crystal & system & method & remark & result \\
\hline
Si(111) with one Cl on each top Si atom & etch step Cl2(g) → Cl (held as an anion, near the surface but with no covalent bond to it) + Cl (on its neighbour Si and a further Si), with the surface's Si-Si parted (the first reaction of Cl2 near the Si-Si back bond of (*Si)3SiCl), 1.15 nm² cell & transition-state theory on RPBE//r2SCAN+rVV10 & r2SCAN+rVV10 missed its lab check on barriers; another bond may react more easily & log10 of the rate of crossing the barrier in s⁻¹ (from the gas at 1 Torr, per free site, 25 °C) -39.0; log10 of the rate of crossing the barrier in s⁻¹ (from the gas at 1 Torr, per free site, 250 °C) -21.1; log10 of the rate of crossing the barrier in s⁻¹ (from the gas at 1 Torr, per free site, 600 °C) -11.5 \\
(101)-oriented α-cristobalite SiO$_2$ with 4.9 single surface silanol groups per square nanometer & etch step (*O)2(*S)SiF + H2O(g) → (*O)2SiF(OH) + *SH (H2O breaking the Si-S back bond; S in place of one of the site's O neighbours), 1.63 nm² cell & transition-state theory on rev-vdW-DF2//r2SCAN+rVV10 & r2SCAN+rVV10 missed its lab check on barriers & log10 of the rate of crossing the barrier in s⁻¹ (from the gas at 1 Torr, per free site, 25 °C) -14.3; log10 of the rate of crossing the barrier in s⁻¹ (from the gas at 1 Torr, per free site, 250 °C) -7.4; log10 of the rate of crossing the barrier in s⁻¹ (from the gas at 1 Torr, per free site, 600 °C) -3.5; log10 of the rate constant of crossing the barrier in s⁻¹ (from the adsorbed state, 25 °C) -12.4; log10 of the rate constant of crossing the barrier in s⁻¹ (from the adsorbed state, 250 °C) -1.8; log10 of the rate constant of crossing the barrier in s⁻¹ (from the adsorbed state, 600 °C) 3.8 \\
2×1-reconstructed Si(001), otherwise H-terminated & reaction SiH3Cl(g) → SiH3* + Cl* (dissociative adsorption; SiH3 goes to the Ge atom and Cl to the Si atom) at neighbouring atoms of two dimers in one row (bare Si and bare Ge), 2.36 nm² cell & transition-state theory on RPBE//r2SCAN+rVV10 & r2SCAN+rVV10 missed its lab check on barriers & log10 of the rate of crossing the barrier in s⁻¹ (from the gas at 1 Torr, per free site, 400 °C) -1.1; log10 of the rate of crossing the barrier in s⁻¹ (from the gas at 1 Torr, per free site, 600 °C) -0.3; log10 of the rate of crossing the barrier in s⁻¹ (from the gas at 1 Torr, per free site, 800 °C) 0.2; log10 of the rate of crossing the barrier in s⁻¹ (from the gas at 1 Torr, per free site, 1000 °C) 0.6 \\